Simulation summary

harmonic transition-state theory on r²SCAN+rVV10//rev-vdW-DF2 predicts that the CH3OH* → CH2OH* + H* step on the Si-terminated PtSi(011) slab (axes b < a < c) (remark: the same calculation in rev-vdW-DF2 missed its lab check on barriers) has a decadic logarithm of the forward rate coefficient in s⁻¹ at 200 °C of -1.7, a decadic logarithm of the forward rate coefficient in s⁻¹ at 300 °C of 0.9, a decadic logarithm of the forward rate coefficient in s⁻¹ at 400 °C of 2.7, a log10 of the reverse reaction rate per site in s⁻¹ at unit coverages and 300 °C of -5.1 and a common logarithm of the reaction probability per molecule striking the surface from the gas at 300 °C of -7.0.

ωB97M-V//ωB97X-D3(BJ) predicts that gaseous AsOBr (name: bromooxoarsenic) has a GS spin multiplicity of 1.

ωB97M-V//ωB97X-D3(BJ) gives the gas-phase abstraction Pt(MeCp)(CH3)3 + CH3 → Pt(cyclo[C(CH2)CHCHCHCH])(CH3)3 + CH4 (remark: this method missed its lab check on transition metals' reaction enthalpies) a ΔHr(T = 298 K) of -51.7 kJ mol⁻¹, a ΔGr at 1 bar and 100 °C of -47.2 kJ mol⁻¹, a ΔGr at 1 bar and 200 °C of -46.4 kJ mol⁻¹, a ΔGr at 1 bar and 300 °C of -45.6 kJ mol⁻¹ and a ΔGr at 1 bar and 400 °C of -44.9 kJ mol⁻¹.

transition-state theory on r²SCAN+rVV10 predicts that the reaction C5H7O2* + H2O → Hacac + OH* at a full inhibitor layer of acetylacetone (enol) (bound by Hacac + OH* → C5H7O2* + H2O; 3.1 per nm²) on amorphous Ta2O5 with 4.7 OH per nm² (1.27 nm² cell, gas at 10 Pa) (remark: this method missed its lab check on layers' densities and losses; one patch of a glass that a learned potential made; the slab has a lower form; with estimated vibrations) has an Arrhenius activation energy for product desorption into the gas phase at 250 °C of 1.40 eV, a log10 of the pre-exponential factor for product desorption in s⁻¹ at 250 °C of 19.6 and a lg(k_des/s⁻¹) for gaseous product desorption, T = 250 °C of 6.2.

HSE06-D3(BJ)//r²SCAN+rVV10 gives the reaction Zn (adatom) + Ga (top layer) → Zn (top layer) + Ga (adatom) (an adatom's exchange into the top layer) on clean GaSb(110) (1.58 nm² cell) (remark: not checked against measurements) an energy change of the reaction of 0.11 eV.

transition-state theory on r²SCAN+rVV10 predicts that the reaction SiH(NMe2)3 → Si(NMe2)3* + H* (SiH(NMe2)3 = tris(dimethylamino)silane) on W (110), bare (1.13 nm² cell, gas at 10 Pa) (remark: this method missed its lab check on sticking probabilities; an upper limit; no saddle was found) has a log10 of the reactive sticking coefficient at 250 °C of 0.0.

LAK on r²SCAN geometries gives a Zn atom (bonded to 4 O; 3.20 Å from the defect) at interstitial H (charge +1; as a hydroxyl; nearest metals Ga at 2.4 Å, In at 2.6 Å, Zn at 3.2 Å, Zn at 3.4 Å and Ga at 3.8 Å) in low-density non-crystalline InGaZnO4 (mass density 5.24 g/cm³) (remark: such values missed their lab check; a learned potential made the glass; the structure isn't a minimum in HSE06) a QCC C_Q for Zn-67 of 32.4 MHz.

LDA predicts that polar o-HfO2 with 12.5% of the cations replaced by Ti ((111) film at 0% biaxial strain, one quasi-random Hf28Ti4O64 cell) (remark: not checked against measurements) has an average clamped static dielectric constant of 24.4, an out-of-plane static dielectric constant at fixed strain of 24.5, a tr(ε∞)/3 of 5.48, a clamped static relative permittivity along a (long axis) of 22.0, a static dielectric constant along b at fixed strain of 27.3 and a static dielectric constant parallel to the polarization axis c at constant strain of 24.0.